Calculated properties

Cd2MgTe3 (P-3m1, trigonal) / DFT-PBEsol / volume 26.7 Å³ per atom